a rearranged form of fluorinated α-Al2O3(1-102), with terminal F and bridging F, after replacing 4.9 O per nm² by 2 F each, 1.22 nm² cell
functional: r2SCAN+rVV10
remark: a rebuilt layer, which a real surface needn't reach; from a provisional projection
average ICOHP per intact back bond to F or O prior to modification, for surface Al subsequently coordinated by 1 added F: -5.37 eV
mean back-bond ICOHP after the modification step for surface aluminum bearing 1 added F (intact bonds to fluorine and oxygen only): -5.11 eV